CoVSe4 in Pmn21 by r2SCAN+rVV10 → magnetization M 0.06 μB/atom
CoIr5Ga6 in Cmmm by r2SCAN meta-GGA → magnetization M 0.08 μB/atom
MnCo8 in I4/mmm by r2SCAN meta-GGA → magnetization M 2.00 μB/atom
CdMn3Cl8 in R-3m by r2SCAN+U+rVV10 → magnetization M 0.00 μB/atom
Co2Te in Cmcm by r2SCAN+rVV10 → magnetization M 1.04 μB/atom
Li2PaUO6 in R-3 by r2SCAN meta-GGA → magnetization M 0.10 μB/atom
SrCo2Sb2 in I4/mmm by r2SCAN meta-GGA → magnetization M 0.39 μB/atom
RbCrIO6 in C2 by r2SCAN meta-GGA → magnetization M 0.00 μB/atom
La3ZrZn4 in P4/mmm by r2SCAN meta-GGA → magnetization M 0.00 μB/atom
La6NiAg2 in P2_1/c by r2SCAN meta-GGA → magnetization M 0.14 μB/atom
Sr7Mg in Fm-3m by r2SCAN meta-GGA → magnetization M 0.00 μB/atom
Ba4BiIr3O12 in C2/m by r2SCAN meta-GGA → magnetization M 0.00 μB/atom
PdVTe4 in Cm by r2SCAN+rVV10 → magnetization M 0.00 μB/atom
EuHfSb2 in R-3m by r2SCAN+rVV10 → magnetization M 0.00 μB/atom
FeRuRh3 in P21/m by r2SCAN meta-GGA → magnetization M 0.00 μB/atom
Mn2Pd3Au4 in C2/m by r2SCAN meta-GGA → magnetization M 0.00 μB/atom
Na4TlCu3F12 in Im-3 by r2SCAN+U → magnetization M 0.10 μB/atom
Y3Al in P6_3/mmc by r2SCAN meta-GGA → magnetization M 0.34 μB/atom
K3Mo2Br9 in P6_3/m by r2SCAN+U+rVV10 → magnetization M 0.00 μB/atom
BaFeGaAl2 in P4/mmm by r2SCAN meta-GGA → magnetization M 0.00 μB/atom
CaPd3V4O12 in R-3 by r2SCAN+U → magnetization M 0.20 μB/atom
Bi2CuO4 in I4/mmm by r2SCAN meta-GGA → magnetization M 0.00 μB/atom
Li3Mn2CrO6 in C2/m by r2SCAN+U → magnetization M 0.00 μB/atom
Sr2CeInS5 in Cmc2_1 by r2SCAN+rVV10 → magnetization M 0.11 μB/atom